crystal & space group & system & method & remark & result \\
\hline
ordered In₀.₅Ga₀.₅As & - & indium recoil atom, single 13.1 eV PKA trajectory in CuAu-ordered zinc blende, 144-atom cell, T = 0 K, struck atom bonded to 4 As, kick [0.59 -0.24 1] at 47° from the nearest bond, line passing 1.1 Å from the As atom 4.7 Å ahead & RPBE on r²SCAN geometries & not checked against measurements & excess energy of the relaxed damaged cell over the undamaged cell 3.29 eV \\
loss of one I atom from adsorbed SiH₂I₂ to the Co/Si-terminated CoSi₂(110) surface, leaving SiH₂I* and I* & - & - & rev-vdW-DF2 & this method missed its lab check; it probably has a faster way to split & barrier height from the adsorbed reactant to the transition state 0.26 eV; apparent activation energy relative to the gas-phase reactant -0.72 eV \\
In-Ga-Zn oxide (amorphous, 3:2:1 metal atomic ratio) & - & In atom (bonded to 6 O; 3.39 Å from the defect) at interstitial H (charge -1; as H on metal; nearest metals Ga at 1.6 Å, Zn at 1.8 Å, Ga at 2.9 Å, Ga at 3.2 Å and In at 3.4 Å) & HSE06 on r²SCAN geometries & such values missed their lab check, which had only other elements; a learned potential made the glass; usually not the lowest form at this charge & ¹¹⁵In NQCC (C_Q) 149 MHz \\
4H-SiC & P63mc & Mg on Si's site next to vanadium (V, which isn't a vacancy) on Si's site, 4H polytype, charge 0, Cs symmetry, local vibrational mode: the 2nd highest of 3, mostly of atoms other than the defect's Mg, in a phonon gap & HSE06 at r²SCAN's lattice & its lab check passed, but had no case like this & harmonic vibrational frequency (96-site supercell, single k-point) 709 cm⁻¹ \\
ordered Hf₀.₅Zr₀.₅O₂ & Pc & W–F defect pair (W_{Hf}–F_{O}), polar orthorhombic phase, Hf and Zr in alternate (001) planes, charge -1, spin 1, on the O site with 2 Hf and 1 Zr at a mean 2.11 Å, about C1 symmetry, nucleus: O with 1 W at 2.05 Å, 1 Hf at 2.11 Å and 2 Zr at 2.13 to 2.22 Å, 2.05 Å from the atom with the most spin & r²SCAN on HSE06 geometries & in a test radical the isotropic part was over 25% off the all-electron value & a_iso(¹⁷O) -1.68 MHz; axial component of the ¹⁷O hyperfine tensor, (A∥ − A_iso)/2 2.53 MHz \\
the aqueous cleavage of the Si-Si bond of SiH2-Si on an edge of a ten-atom cage cut from silicon and capped with H, as on a (100) face (a cluster model of silicon) by HF2⁻ with NH4⁺ & - & 3 further explicit waters, etchant at 1 mol/L, its parts already together, associative path & LC-ωPBE-D3(BJ)/SMD//B3LYP-D4 & this method missed its lab check; rough, as its top isn't a saddle; B3LYP-D4 and ωB97M-V disagree, so the saddle may be misplaced & effective activation Gibbs energy at 25 °C (maximum rise above the lowest preceding minimum, reactants included) 128.9 kJ mol⁻¹; per-bond log10 TST rate (rate in s⁻¹) for 1 M preassociated etchant at T = 25 °C -9.8 \\
amorphous LaAlO3 & - & reaction Al-O + NH3 → Al-NH2 + H-O of one molecule with one Al-O bond, lowest found in a search over such bonds & r²SCAN on r²SCAN+rVV10 geometries & the same calculation in r2SCAN+rVV10 missed its lab check on reaction energies; a learned potential made the glass; the search is unsure in glasses with a metal & reaction energy relative to the gas-phase molecule and the pristine glass (negative = exothermic) 0.20 eV \\
3R-molybdenum disulfide & - & S-site Br (Br_{S}), substitutional site 3a, coordination number 3 with Mo ligands, mean bond length at the site 2.40 Å & r²SCAN+rVV10 with HSE06 band edges & this method missed its lab check & donor level (0/+) above Ev 0.97 eV; donor level (0/+) below Ec 0.46 eV \\
TiN(111), with a full layer of NH in the places of the next N & - & reacted XeF2 (split into Xe (with no bond to the surface) and 2 × F (on Ti)), coverage 1.08 per nm² & r²SCAN on r²SCAN+rVV10 geometries & an idealized termination; other products may be lower & work function after adsorption 3.95 eV \\
Ir on Ti's site in amorphous Ti47N33O20 & - & mean over sites & RPBE on r²SCAN geometries & not checked against measurements; a learned potential made the glass; some hops don't start from their lowest state; only 2 sites gave a value; sites were chosen for an easy hop of the host's atom & binding energy with an adjacent titanium vacancy, positive when binding is favorable -0.03 eV; relative activation energy for vacancy hopping vs Ti (barrier difference less binding) 0.07 eV \\
wurtzite ZnO & P63mc & Pd on Zn's site, charge +1, 3 unpaired electrons, no free-carrier scattering, 1e20 defects/cm³ & r²SCAN + T-matrix and Boltzmann transport & this method missed its lab check on dopants that give free carriers; the defect's scattering is probably a little low; leaves out scattering by the defect's spin or reorientation; the longest shear waves are probably too slow & average inverse relaxation time for phonon-defect scattering at 0.5 THz (force-constant change ΔK only) 0.034 ns⁻¹; average inverse relaxation time for phonon-defect scattering at 1 THz (force-constant change ΔK only) 0.45 ns⁻¹ \\
short-circuited LaNiO₃(001)/wurtzite GaN(0001)/LaNiO₃(001) capacitor with NiO₂-terminated electrodes & - & 8 cation planes, cubic perovskite LaNiO₃ electrodes pseudomorphically strained to the film, single domain & PBEsol on r²SCAN+rVV10 geometries & the same calculation in HSE06 missed its lab check; an electrode reconstructed; an interface reacted; sensitive to spin; in GaN, electron barriers came out too high and hole barriers too low & electron SBH at the interface on the tail side of the polarization vector 0.92 eV; Schottky barrier for electrons ΦBn (P toward the contact) 0.87 eV; φBp at the interface where P points from the electrode into the film 1.00 eV; p-type SBH (polarization into the interface) 1.05 eV \\
amorphous In-Ga-Zn oxide (In:Ga:Zn = 5:1:6) & - & O atom (bonded to 2 In and 2 Zn; 2.80 Å from the defect) at an O vacancy with one H 2.7 Å away (charge -1; as H on metal; the missing O was bonded to 1 In and 3 Zn; the metals nearest to the vacant site are Zn at 1.6 Å, Zn at 1.8 Å, In at 2.0 Å, Zn at 2.2 Å and Zn at 3.1 Å) & LAK on r²SCAN geometries & such values missed their lab check; a learned potential made the glass; it may ionize in a larger cell; metals trap two of the electrons, and in HSE06 such forms are almost never as stable as charge +1 & ¹⁷O C_Q -2.98 MHz \\
trimethylsilylated α-cristobalite SiO₂(101) (2.4 OSiMe3/nm², 2.4 OH/nm²) & - & Zr atom (in a molecule with no bond to the surface; bonded to 3 N and 5 C) of intact adsorbed ZrCp(NMe2)3, θ = 0.61 nm⁻² & HSE06 ΔSCF on r²SCAN+rVV10 geometries & its lab check passed, but had no case like this; one of several forms of this termination; its calibration, in a metal, may not carry over; less sure for a transition metal in a compound & Zr 3d5/2 core-level binding energy (CLBE, from the surface's pre-adsorption vacuum level, aligned to one measured peak) 184.67 eV \\
Ru(dmbd)(CO)3 adsorbed on Al-terminated RuAl(100) precovered with 1.9 CH3CH(CH2)CH3 per nm² & - & 1.61 nm² cell, dmbd: 2,3-dimethylbutadiene & rev-vdW-DF2 & this method missed its lab check on clean surfaces & adsorption energy, with more negative values meaning stronger binding -1.46 eV; E_ads − E_ads(clean surface), positive if weaker -0.17 eV \\
amorphous ZrSiO4 & - & reaction Si-O + H2 → Si-H + H-O of one molecule with one Si-O bond, at one 1.67 Å bond picked as typical, with the attacked Si bonded to 4 O, and the leaving O to 1 Si and 2 Zr at angles of 126° and 129° to the bond & transition-state theory on r²SCAN+rVV10 & not checked against measurements; a learned potential made the glass; includes the molecule's move from another atom, where it may react more easily; no tunnelling or back reaction & base-10 logarithm of the ZPE-inclusive rate prefactor in s⁻¹ at 25 °C 12.7; base-10 logarithm of the ZPE-inclusive rate prefactor in s⁻¹ at 400 °C 12.6; base-10 logarithm of the ZPE-inclusive rate prefactor in s⁻¹ at 900 °C 12.5 \\
reaction Ir(MeCp)(cod)* → Ir(cyclo[C(CH2)CHCHCHCH])(cod)* + H* on Ir(111) precovered with 5.6 NH per nm² & - & 1.61 nm² cell, cod: 1,5-cyclooctadiene & optB88-vdW//rev-vdW-DF2 & the same calculation in rev-vdW-DF2 missed its lab check on clean surfaces' barriers; the layer has a lower arrangement that the search missed; the barrier may be too high, as the path starts above the reactants' lowest state; the search may have missed a lower arrangement of the layer; it binds differently on the clean surface & ETS(covered) − ETS(clean), both relative to the gas phase 0.76 eV \\
the gas-phase ligand exchange RhCl3 + BBr3 → RhBrCl2 + BBr2Cl & - & - & ωB97X-D3(BJ) & a ground state's spin is unsure & r(Rh–Cl) of the reacting bond in the first reactant 2.16 Å; Mayer bond order in reactant 1 of the Rh–Cl bond involved in the reaction 1.09; Rh Hirshfeld charge (first reactant) 0.47 e \\
amorphous In-Ga-O with In:Ga = 1:2 & - & O atom (bonded to 2 In and 2 Ga; to 1 In and 2 Ga without the defect; 2.57 Å from the defect) at an O vacancy holding one H (charge -1; as H on metal; the missing O was bonded to 1 In and 3 Ga; nearest metals Ga at 1.7 Å, Ga at 1.9 Å, Ga at 2.2 Å, In at 2.5 Å and Ga at 3.4 Å) & DFT (r2SCAN) & such values missed their lab check; a learned potential made the glass; it may ionize in a larger cell; metals trap two of the electrons, and in HSE06 such forms are almost never as stable as charge +1 & ¹⁷O C_Q 2.20 MHz; quadrupolar asymmetry 0.66 \\
rhodium (Rh) & Fm-3m & vacancy–N defect pair (v_{Rh}–Nᵢ) & r²SCAN + defect scattering theory & - & residual resistivity per atomic percent in the dilute limit 4.71 μΩ cm per at.% \\
ordered Mg₀.₁₂₅Zn₀.₈₇₅Se & F-43m & Zn-site Sn (Sn_{Zn}), atomically ordered alloy, substitution at the 4b Wyckoff site, 4 neighbouring Se atoms, average site–Se distance 2.47 Å & hybrid DFT (HSE06) & a further charge may be stable & highest stable charge q 2 e; minimum stable charge state 0.00 e \\
baddeleyite (zirconia) & - & Sc–Sc defect pair (Sc_{Zr}–Sc_{Zr}), most stable geometry for each charge state & DD-r²SCAN & the pair may not be bound; its two charges lie on unlike sites or axes; not checked against measurements & transition level (2-/0) above Ev 1.58 eV; pressure coefficient of ε(0/-2) − EV 8 meV/GPa; pressure coefficient of EC − ε(0/-2) -6 meV/GPa \\
amorphous Ga-Zn-O with Ga:Zn = 5:1 & - & O atom (of a hydroxyl; neighbours Ga at 1.99 Å (which has 5 O), Zn at 2.07 Å (5 O), Zn at 2.16 Å (3 O); H at 0.973 Å; 0.97 Å from the defect) at interstitial H (charge -1; as a hydroxyl; nearest metals Zn at 2.5 Å, Ga at 2.5 Å, Zn at 2.6 Å, Ga at 2.8 Å and Ga at 3.0 Å) & DFT (r2SCAN) & such values missed their lab check; a learned potential made the glass; metals trap two of the electrons & ¹⁷O C_Q -6.26 MHz; quadrupolar asymmetry 0.22 \\
zirconium nitride (ZrN) & Fm-3m & under [111] uniaxial tensile stress & RPBE & not checked against measurements; in r2SCAN an instability sets in before the peak & engineering tensile strain at peak stress 42.5 % \\
reaction NiCp(NO)* → Ni(cyclo[CCHCHCHCH])(NO)* + H* on Al-terminated Ni2Al3(10-11) & - & - & r²SCAN+rVV10//rev-vdW-DF2 & this method puts whole depositions too far uphill & ΔE of reaction with adsorbates at infinite separation -0.05 eV \\
F-terminated Si(100)-(2×1) (one F per dimer atom) & - & N atom (in C8H24N4Ta; bonded to 2 C and Ta; N-C 1.44 to 1.45 Å, N-Ta 2.04 Å; one of 2 alike) of reacted Ta(NMe2)5 (split into C8H24FN4Ta (with F from the slab, with no bond to the surface) and C2H6N (on Si)), θ = 0.85 nm⁻² & PBEsol ΔSCF on r²SCAN+rVV10 geometries & not checked against measurements; other products may be lower & N 1s core-level shift vs. N bonded to 2 C and Ta in gas-phase Ta(NMe2)5, averaged over 5 such atoms 0.23 eV \\
alpha-Al2O3 & R-3c & Tc on Al's site, charge +2, spin 1, about C1 symmetry, nucleus: Al with 6 O at 1.79 to 2.12 Å, 2.88 Å from the atom with the most spin & DD-PBE0 on HSE06 geometries & - & ²⁷Al nuclear quadrupole coupling constant (NQCC) -3.90 MHz; Voronoi spin population of the atom 0.003 electrons \\
In-Ga-Zn oxide (amorphous, 2:3:1 metal atomic ratio) & - & H atom (neighbours In at 1.91 Å (which has 6 O), In at 2.06 Å (6 O); nearest O at 2.55 and 2.59 Å) at an O vacancy holding one H (charge +1; as H on metal; the missing O was bonded to 3 In and 1 Ga; nearest metals In at 2.3 Å, In at 2.4 Å, Ga at 2.4 Å, In at 2.5 Å and Ga at 2.8 Å) & HSE06 on r²SCAN geometries & such values missed their lab check, which had only other elements; a learned potential made the glass & C_Q(²H) 0.032 MHz; quadrupolar asymmetry 0.65 \\
bare (110) surface of InAs & - & etch step *In + *AsH2 + HBr(g) → *In-Br + AsH3(g) (HBr turning AsH2 into AsH3; once the site has reacted with 2 HBr), supercell cross-section 1.57 nm² & HSE06-D3(BJ)//r²SCAN+rVV10 & not checked against measurements & reactant adsorption energy (negative if bound) -0.62 eV; reaction energy from separated reactants to separated products -0.47 eV; energy of reaction for the most favourable site examined, with reactants and products at infinite separation -0.78 eV; final-state energy relative to the separated reactants (products still adsorbed) -0.54 eV \\
charge-compensated Ca-doped tetragonal Hf₀.₇₅Zr₀.₂₅O₂ (P42/nmc) with Ca on 6.25% of cation sites and vacancies on 3.12% of O sites & - & 0 GPa, Hf₂₃Zr₇Ca₂O₆₂ quasirandom supercell, single configuration & DFT (LDA) & not checked against measurements; the tetragonal cell is distorted, and is tetragonal only on average & direction-averaged optical permittivity 5.13 \\
Gd-doped polar orthorhombic HfO₂ (Pca2₁) with Gd on 6.25% of cation sites and charge-compensating vacancies on 1.56% of O sites & - & εxx = εyy = +3% referred to the polar phase's (001) plane, this phase's own lowest-energy orientation, one SQS realization, Hf₃₀Gd₂O₆₃ & HSE06 on r²SCAN+rVV10 geometries & not checked against measurements; 4f levels left out & computed E_gap (counting any defect levels) 5.04 eV \\
cubic Y2O3 & Ia-3 & Bi on Y's site, charge -2, on the Y site with 6 O at 2.25 to 2.33 Å, atom: O with 3 Y at 2.13 to 2.23 Å, 3.4 Å from the defect & PBEsol ΔSCF on r²SCAN geometries & such values missed their lab check & EB(O 1s) − EB(O 1s, perfect crystal) -1.24 eV \\